DFT results

| Crystal | Symmetry | Method | Mean plasma frequency [eV] |
|---|---|---|---|
| Li-Pt-Ga compound LiPt₂Ga | Fm-3m, cubic | PBE, from the Fermi surface | 6.48 |
| Sc-Fe-Zn-Ga compound ScFeZnGa₄ | P4/mmm, tetragonal | r²SCAN, from the Fermi surface | 3.24 |
| AgMo₆Se₂S₆ | R-3, rhombohedral | r²SCAN, from the Fermi surface | 1.74 |
| scandium nickel phosphide (ScNiP) | Pnma, orthorhombic | r²SCAN, from the Fermi surface | 0.73 |
| lutetium ruthenium iridium boride (LuRuIr₂B₄) | P2₁/m, monoclinic | PBEsol, from the Fermi surface | 2.04 |
| Ca-Cu compound CaCu₂ | Imma, orthorhombic | r²SCAN, from the Fermi surface | 5.08 |
| NaScI3 | P-6c2 | r²SCAN+rVV10, from the Fermi surface | 1.87 |
| CsAuCl3 | P2/m | r²SCAN, from the Fermi surface | 2.96 |
| platinum telluride (PtTe) | R-3m, rhombohedral | r²SCAN+rVV10, from the Fermi surface | 6.19 |
| lithium manganese selenide (LiMnSe₂) | I4₁/amd, tetragonal | r²SCAN, from the Fermi surface | 3.40 |
| La₂C₂I | C2/c, monoclinic | r²SCAN, from the Fermi surface | 3.36 |
| palladium thorium telluride (PdTh₂Te₆) | C2/m, monoclinic | r²SCAN+rVV10, from the Fermi surface | 2.49 |
| Mn5C2 | C2/c | r²SCAN, from the Fermi surface | 2.05 |
| Rb-In compound RbIn₃ | P4/nmm, tetragonal | r²SCAN+rVV10, from the Fermi surface | 3.76 |
| Pa-Ir compound Pa₃Ir | I-42m, tetragonal | r²SCAN, from the Fermi surface | 2.05 |
| InNb6S8 | P-3 | r²SCAN+rVV10, from the Fermi surface | 2.60 |
| CaPdCd | Pnma | r²SCAN, from the Fermi surface | 4.69 |
| calcium rhodium germanide (Ca₃Rh₂Ge₃) | Cmcm, orthorhombic | r²SCAN, from the Fermi surface | 2.83 |
| lithium cadmium antimonide (Li₂CdSb) | Fm-3m, cubic | r²SCAN, from the Fermi surface | 6.44 |
| Li-Rh-Ir compound Li₂RhIr | Pnma, orthorhombic | r²SCAN+rVV10, from the Fermi surface | 7.24 |
| zirconium tantalum telluride (ZrTaTe₆) | P-1, triclinic | r²SCAN+rVV10, from the Fermi surface | 4.24 |
| ScRe2 | P63/mmc | r²SCAN+rVV10, from the Fermi surface | 4.30 |
| lutetium ruthenium carbide (LuRuC) | P4₂/mmc, tetragonal | r²SCAN+rVV10, from the Fermi surface | 4.92 |
| lanthanum copper antimonide (LaCuSb₂) | P4/nmm, tetragonal | r²SCAN+rVV10, from the Fermi surface | 4.84 |